Simulation summary

Crystal, Symmetry, System, Theory, Remark, Result
MnRu2As, "P4/mmm, No. 123", "neutral Mn-site vacancy, calculated in a cell of 32 atoms", r2SCAN+rVV10, -, N(E) within ~0.4 eV of EF 0.542 states/eV per atom; spin polarization P close to the Fermi level 54.41 %; total spin magnetic moment of the cell 24.11 μ_B; largest atomic spin magnetic moment 3.610 μ_B
Hf2S2TeSe, "Imm2, No. 44", -, DFT-HSE06, doubtful: it includes the strain energy of another functional's geometry, formation energy per atom -1.47 eV per atom